First-principles data

Calculations on Zr2Fe2GeSb (I-42d, #122) with DFT-PBEsol yield a formation energy of -0.39 eV/atom.

With MACE-MPA-0 (machine-learned potential), we obtain for BaBi2Al2O7 (R32, #155) a formation energy of -2.38 eV/atom.

Calculations on LaAgZn2 (Fm-3m, #225) with DFT-r2SCAN yield a formation energy of -0.26 eV/atom.

Calculations on CrVZrN3 (P3m1, #156) with DFT (LDA) yield a formation energy of -1.32 eV/atom.

With DFT (LDA), we obtain for Sr2Ge3S8 (C2/m, #12) (remark: doubtful: it includes the strain energy of another functional's geometry) a formation energy of -0.94 eV/atom.

With DFT-r2SCAN, we obtain for BaMgAg2Al (C2, #5) a formation energy of -0.21 eV/atom.

With PET-OMAD-S (machine-learned potential), we obtain for Zn2LaSi2 (P4/mmm) a formation energy of -0.42 eV/atom.

With DFT-r2SCAN, we obtain for YAu2Ga2 (P4/nmm, #129) (remark: doubtful: it includes the strain energy of another functional's geometry) a formation energy of -0.68 eV/atom.